Calculated properties

the study of adsorption in HSE06 (starting from r2SCAN's structures) predicts that the Mo4Nd2O15 (1-10) surface [P-1] has an energy of adsorption of CO from the Heyd–Scuseria–Ernzerhof (HSE06) functional of -0.30 eV. the study of adsorption in HSE06 (starting from r2SCAN+rVV10's structures) predicts that the (001) surface of Cs3SbI [C2/m] has an energy of adsorption of CO from the Heyd–Scuseria–Ernzerhof (HSE06) functional of -0.04 eV. the study of adsorption in HSE06 (starting from r2SCAN's structures) predicts that the ScYSrTe4 (100) surface [Pnma] (slab: large) has an energy of adsorption of CO from the Heyd–Scuseria–Ernzerhof (HSE06) functional of -0.55 eV. the study of adsorption in HSE06 (starting from r2SCAN+rVV10's structures) predicts that the ordered Sb2Se1.5S1.5 (010) surface [Pmc21] has an energy of adsorption of CO from the Heyd–Scuseria–Ernzerhof (HSE06) functional of -0.05 eV. the study of adsorption in HSE06 (starting from r2SCAN+rVV10's structures) predicts that the ordered Ag2Te0.5Se2.5 (001) surface [P-1] (slab: large) has an energy of adsorption of CO from the Heyd–Scuseria–Ernzerhof (HSE06) functional of 0.01 eV. the study of adsorption in HSE06 (starting from r2SCAN's structures) predicts that a (100)-oriented surface of niningerite (MgS) has an energy of adsorption of CO from the Heyd–Scuseria–Ernzerhof (HSE06) functional of -0.29 eV. the study of adsorption in HSE06 (starting from r2SCAN's structures) gives the SnRh3Sr2 (10-11) surface [R-3m] an energy of adsorption of CO from the Heyd–Scuseria–Ernzerhof (HSE06) functional of -2.77 eV. the study of adsorption in HSE06 (starting from r2SCAN's structures) predicts that the chalcopyrite GaCuS2 (110) surface [I-42d] has an energy of adsorption of CO from the Heyd–Scuseria–Ernzerhof (HSE06) functional of -0.48 eV. the study of adsorption in HSE06 (starting from r2SCAN's structures) predicts that the GeSe2 (110) surface [Fdd2] has an energy of adsorption of CO from the Heyd–Scuseria–Ernzerhof (HSE06) functional of -0.05 eV. the study of adsorption in HSE06 (starting from r2SCAN's structures) gives the (0001) surface of K3Ag3As2 [R-3m] an energy of adsorption of CO from the Heyd–Scuseria–Ernzerhof (HSE06) functional of -0.13 eV. the study of adsorption in HSE06 (starting from r2SCAN+rVV10's structures) gives the spinel Cr2MgS4 (311) surface an energy of adsorption of CO from the Heyd–Scuseria–Ernzerhof (HSE06) functional of -0.64 eV. the study of adsorption in HSE06 (starting from r2SCAN+D4's structures) gives the AuSb4Te7 (0001) surface [P-3m1] (remark: on one of two sides that nearly tie) an energy of adsorption of CO from the Heyd–Scuseria–Ernzerhof (HSE06) functional of 0.02 eV. the study of adsorption in HSE06 (starting from r2SCAN's structures) predicts that the Hf4CN2 (001) surface [C2/c] has an energy of adsorption of CO from the Heyd–Scuseria–Ernzerhof (HSE06) functional of -3.59 eV. the study of adsorption in HSE06 (starting from r2SCAN+rVV10's structures) predicts that the GaPSe2S2 (100) surface [P21/c] (slab: large) has an energy of adsorption of CO from the Heyd–Scuseria–Ernzerhof (HSE06) functional of 0.00 eV. the study of adsorption in HSE06 (starting from r2SCAN's structures) predicts that the Zn2GeSe4 (001) surface [I-42m] (slab: large) has an energy of adsorption of CO from the Heyd–Scuseria–Ernzerhof (HSE06) functional of -0.21 eV. the study of adsorption in HSE06 (starting from r2SCAN's structures) gives the ZrGeSi (021) surface [Cmcm] an energy of adsorption of CO from the Heyd–Scuseria–Ernzerhof (HSE06) functional of -0.901 eV. the study of adsorption in HSE06 (starting from r2SCAN's structures) predicts that the (10-1) surface of Ba2Ag2Te3 [C2/m] has an energy of adsorption of CO from the Heyd–Scuseria–Ernzerhof (HSE06) functional of -0.15 eV. the study of adsorption in HSE06 (starting from r2SCAN's structures) gives the SnMgCu2Te4 (001) surface [I-42m] an energy of adsorption of CO from the Heyd–Scuseria–Ernzerhof (HSE06) functional of -0.39 eV. the study of adsorption in HSE06 (starting from r2SCAN's structures) predicts that the Cu2Pt5Y3 (311) surface [P4/mbm] has an energy of adsorption of CO from the Heyd–Scuseria–Ernzerhof (HSE06) functional of -1.702 eV. the study of adsorption in HSE06 (starting from r2SCAN+rVV10's structures) gives the Ge3Te4 (01-111) surface [R-3m] an energy of adsorption of CO from the Heyd–Scuseria–Ernzerhof (HSE06) functional of 0.00 eV. the study of adsorption in HSE06 (starting from r2SCAN's structures) gives the (01-12) surface of delafossite CuAlO2 [R-3m] an energy of adsorption of CO from the Heyd–Scuseria–Ernzerhof (HSE06) functional of -0.24 eV. the study of adsorption in HSE06 (starting from r2SCAN's structures) predicts that the ordered Mg0.75Zn0.25Se (210) surface [P-43m] has an energy of adsorption of CO from the Heyd–Scuseria–Ernzerhof (HSE06) functional of -0.44 eV. the study of adsorption in HSE06 (starting from r2SCAN+rVV10's structures) gives the InI (010) surface [Cmcm] an energy of adsorption of CO from the Heyd–Scuseria–Ernzerhof (HSE06) functional of 0.003 eV. the study of adsorption in HSE06 (starting from r2SCAN's structures) predicts that the (10-10) surface of Hf3SiC2 [P63/mmc] has an energy of adsorption of CO from the Heyd–Scuseria–Ernzerhof (HSE06) functional of -1.497 eV.